Compound & Case & Theory & Remark & Harmonic frequency ω [cm^-1] \\
\hline
OH-terminated α-cristobalite SiO$_2$(101) with 4.9 single Si-OH groups per nm² & gain peak (mostly the antisymmetric N-C stretch of CH3 bonded to N) in the infrared difference spectrum (after less before, reacting groups only, field normal to the surface, 20 cm-1 line width) of the step Zr-O-H* + Hf(NMe2)4 → Zr-O-Hf(NMe2)3* + HNMe2 (earlier: ZrCl4 binds at O-H and loses Cl as HCl, then H2O replaces the grafted group's Cl with OH, releasing HCl (three times)), 1.6 nm² cell & r²SCAN+rVV10 & such values missed their lab check in r2SCAN+rVV10; the product may have lower forms & 1177 \\